DFT results

PBE0-D3(BJ)/SMD//B3LYP-D4 with no outer waters predicts that the aqueous equilibrium [Ag(NH3)2]⁺ + NH3 ⇌ [Ag(NH3)3]⁺ (remark: the same calculation in ωB97M-V/SMD missed its lab check; the method's mean absolute error on like measurements is 8.8 log units) has a log10 of the stability constant at 25 °C of -1.7.
DLPNO-CCSD(T)/CBS//B3LYP-D4 plus ωB97M-V/SMD solvation with no outer waters predicts that the aqueous equilibrium [Pd(H2O)4]²⁺ + C2H3N3 ⇌ [Pd(C2H3N3)(H2O)3]²⁺ + H2O (ligand, in any protonation state: 1,2,4-triazole) (remark: the same calculation in ωB97M-V/SMD missed its lab check; the method's mean absolute error on like measurements is 9.5 log units) has a log10 of the stability constant at 25 °C of 11.2.
ωB97M-V/SMD//B3LYP-D4 with 12 explicit outer waters plus a DLPNO-CCSD(T) correction found without them predicts that the aqueous equilibrium [PtCl4(H2O)2] + Cl⁻ ⇌ [PtCl5(H2O)]⁻ + H2O (remark: the same calculation in ωB97M-V/SMD missed its lab check; the method's mean absolute error on like measurements is 2.3 log units) has a log10 of the stability constant at 25 °C of 3.1.
ωB97M-V/C-PCM//B3LYP-D4 with no outer waters predicts that the aqueous equilibrium [Fe(NO3)(H2O)5]²⁺ + NO3⁻ ⇌ [Fe(NO3)2(H2O)4]⁺ + H2O (ligand, in any protonation state: nitrate) (remark: the same calculation in ωB97M-V/SMD missed its lab check) has a log10 of the stability constant at 25 °C of 4.6.
PBE0-D3(BJ)/SMD//B3LYP-D4 with 12 explicit outer waters gives the aqueous equilibrium [Au(H2O)2]⁺ + C3H4N2 ⇌ [Au(C3H4N2)(H2O)]⁺ + H2O (ligand, in any protonation state: pyrazole) (remark: the same calculation in ωB97M-V/SMD missed its lab check; the method's mean absolute error on like measurements is 2.2 log units) a log10 of the stability constant at 25 °C of 10.1.
r2SCAN-D4/SMD//B3LYP-D4 with 12 explicit outer waters gives the aqueous equilibrium [Ce(H2O)8]³⁺ + C2H3O2⁻ ⇌ [Ce(C2H3O2)(H2O)7]²⁺ + H2O (ligand, in any protonation state: acetate) (remark: the same calculation in ωB97M-V/SMD missed its lab check; the method's mean absolute error on like measurements is 1.9 log units; Ce's f orbital was held fixed, which can move it by several kJ/mol) a log10 of the stability constant at 25 °C of 3.0.
ωB97M-V/SMD//B3LYP-D4 with no outer waters gives Br⁻ binding to [Ru(H2O)6]³⁺ in water to give [RuBr(H2O)5]²⁺ and H2O (remark: this method missed its lab check; the method's mean absolute error on like measurements is 8.1 log units) a log10 of the stability constant at 25 °C of 12.0 and a standard Gibbs free energy change for the reaction at 25 °C of -68.7 kJ/mol.
r2SCAN-D4/SMD//B3LYP-D4 with 12 explicit outer waters predicts that the aqueous equilibrium [Fe(H2O)6]³⁺ + CN⁻ ⇌ [Fe(CN)(H2O)5]²⁺ + H2O (ligand, in any protonation state: cyanide) (remark: the same calculation in ωB97M-V/SMD missed its lab check; the method's mean absolute error on like measurements is 1.9 log units; a structure keeps a stray imaginary mode) has a log10 of the stability constant at 25 °C of 6.9.